Calculated properties

LaNbSe4 (space group C2/c) | MACE-MPA-0 (machine-learned potential) | lowest optical phonon at the zone centre (negative if imaginary): 16.16 cm⁻¹
KNaTiF6 (space group P312) | MS1 | energy of formation: -3.3 eV per atom
SnWO5 (space group Amm2) | DFT-HSE06 | volume: 14 Å³ per atom
Cr2Mn (space group Cmcm), +0.8% biaxial strain in the (010) plane | DFT-HSE06 | calculated band gap: 0.0 eV
Rb2LiYCl6 (space group Fm-3m) | DFT-r2SCAN | volume: 28 Å³ per atom
Na3NbSe4 (space group I-43m) | PET-OMat-S (machine-learned potential) | lowest optical phonon at the zone centre (negative if imaginary): 44.50 cm⁻¹
ZrVNb2N4 (space group Pmm2) | DFT-PBEsol | density of states within about 0.2 eV of the Fermi level: 0.448 states/eV per atom | shear modulus (Hill average): 178.3 GPa | Young's modulus (Hill average): 449.2 GPa | Poisson's ratio (Hill average): 0.260 | longitudinal speed of sound in a polycrystal: 8.421 km/s | transverse speed of sound in a polycrystal: 4.797 km/s
NaAuSe2 (space group C2/m) | vdW-DF (remark: doubtful: it relaxed to a cell whose proportions differ from the given one's by over 8%) | energy of formation: -0.5 eV per atom
In2Ga2P2SbAs (space group P2) | DFT-r2SCAN (remark: without LO-TO splitting) | top optical phonon: 312 cm⁻¹
AsAt3 (space group R-3) | HSE06+D3 | lattice constant a: 7.419 Å | lattice constant c: 21.57 Å | density: 6.833 g/cm³ | mean distance to the nearest neighbour: 2.721 Å | shortest distance from At to its first shell of neighbours: 2.721 Å | longest distance from At to its first shell of neighbours: 3.377 Å
CdHg5S2Se4 (space group P1), +0.5% biaxial strain in the (001) plane | DFT-PBEsol (remark: without LO-TO splitting) | top optical phonon: 262 cm⁻¹
ZrMo2N (space group P4/nmm) | DFT-HSE06 | density of states within about 0.2 eV of the Fermi level: 0.312 states/eV per atom | shear modulus (Hill average): 138.8 GPa | Young's modulus (Hill average): 354.9 GPa | elastic constant C11: 513.9 GPa | elastic constant C12: 145.1 GPa | elastic constant C13: 151.1 GPa
Nb2Cr3Co (space group R-3m) | MACE-MPA-0 (machine-learned potential) (remark: without LO-TO splitting) | top optical phonon: 238 cm⁻¹
NaBe4Sb3 (space group R-3m) | MS1 | density of states within about 0.2 eV of the Fermi level: 0.094 states/eV per atom
CaCoMnGe2 (space group I-4m2) | DFT (LDA) | density of states within about 0.2 eV of the Fermi level: 0.745 states/eV per atom | spin polarisation near the Fermi level: -48.55 % | largest spin moment on one atom: 1.989 μB
Ta2AuMg (space group P4/mmm) | OFR2 | energy of formation: 0.2 eV per atom
NaLi3Se2 (space group P-4m2) | PBEsol+D3 | volume: 19 Å³ per atom
anatase titanium dioxide | DFT (LDA) | calculated band gap: 2.0 eV [expt.: band gap 3.2 eV (anatase, bulk value)]
Al2C (space group P-3m1) | PET-MAD-S 1.6 (machine-learned potential) | volume: 12 Å³ per atom
CaLa2GeN (space group P4/mmm), on the lattice of CaLa2SnN | DFT-r2SCAN | mean distance to the nearest neighbour: 2.718 Å | mean distance from the Ge site to its 12 nearest neighbours: 3.567 Å
Zr3SnO8 (space group P-43m) | PBE0 | calculated band gap: 6.5 eV
SrAg2GaIn (space group Imm2) | r²SCAN+D3(BJ) | energy of formation: -0.3 eV per atom
Be4Se3O (space group P-43m), +2% uniaxial strain along [110] | DFT (LDA) | energy relative to the unstrained cell: 2.873 meV/atom | uniaxial stress, positive in tension: 3.355 GPa
Ca2PtPd (space group P4/mmm) | DFT-HSE06 | volume: 21 Å³ per atom